At the PBEsol+DMFT level, orthorhombic Mn4Pt2CuAg (No. 21) (biaxially strained by +1% in the (001) plane) shows a maximum dynamically screened moment of a d shell in the paramagnetic state of 3.721 μ_B and a largest instantaneous d-shell magnetic moment of 3.845 μ_B.

At the r2SCAN+SOC level, rhombohedral Ti2Ru5 (No. 166) shows a density of states N(E) averaged over approximately E_F ± 0.2 eV of 1.020 states/eV per atom.

According to PET-OMAD-S (machine-learned potential), orthorhombic antiperovskite Ba3GeO ([001]–[100] shear strain: +3.6%) has an E_strain of 2.756 meV per atom and a shearing stress (τ) of 0.670 GPa.

At the hybrid DFT (HSE06) level, tetragonal LuNb2Al4 (No. 139) (remark: doubtful: it includes the strain energy of another functional's geometry) shows a formation energy of -0.5 eV atom⁻¹.

At the PET-OMAD-S (machine-learned potential) level, MgRh4Ga3 (Cmmm) shows an average volume per atom of 14 Å^3/atom.

According to mTASK, ThSeF2 (Pmmn) has a calculated E_g^dir of 3.046 eV.

At the DFT (r2SCAN) level, monoclinic K4Co7O16 (No. 4) shows a G_Hill of 31.65 GPa, a VRH Young's modulus of 83.83 GPa, a maximum local spin moment of 2.719 μ_B, a Poisson's ratio from the Hill-averaged bulk and shear moduli of 0.324, a longitudinal wave velocity of the polycrystalline aggregate of 5.441 km/s and an aggregate shear-wave velocity V_S of 2.775 km/s.

At the DFT (r2SCAN) level, monoclinic ordered GaP0.4As0.4Sb0.2 (No. 5) shows a length of lattice vector a of 12.65 Å, a cell length b of 5.670 Å, a lattice parameter c of 8.948 Å, a density of 4.979 g/cc, a ⟨d_NN⟩ of 2.411 Å and a conventional-cell β of 134.8 deg.

At the PET-MAD-S 1.6 (machine-learned potential) level, cubic AuCdSb (No. 198) shows a single-crystal elastic constant C11 of 60.03 GPa, a single-crystal elastic constant C12 of 65.76 GPa and a single-crystal elastic constant C44 of 9.19 GPa.

At the DFT (LDA) level, trigonal MgCoZn4O6 (No. 143) shows a calculated E_gap of 0.0 eV.

At the DFT (r2SCAN) level, orthorhombic Y2MnRu2 (No. 71) shows a formation energy of -0.3 eV atom⁻¹.

At the SCAN+rVV10 level, orthorhombic BaGa2Se2Te2 (No. 66) shows an average volume per atom of 32 Å^3/atom.

At the vdW-DF2 level, triclinic Cd2Sn2HgTe5 (No. 2) (P-1-ordered, unlike-pair fraction 56%) shows a density of states N(E) averaged over approximately E_F ± 0.4 eV of 0.281 states/eV per atom.

According to DFT-PBEsol, tetragonal Fe2AgGa3 (No. 123) (collinear AFM, moments changing sign from one (100) plane to the next) has a net spin moment of 0.0 μ_B/atom.

At the hybrid DFT (HSE06) level, tetragonal ordered CuAl0.5Ga0.5Se2 (No. 82) shows a formation energy of -0.7 eV atom⁻¹.

At the DFT (r2SCAN) level, monoclinic Sr3N2 (No. 12) (-3% strain applied along the [100] axis) shows an orientationally averaged effective hole mass (harmonic average) of 1.487 m0, an E_strain of 2.430 meV per atom and a uniaxial stress (+ tensile, − compressive) of -1.224 GPa.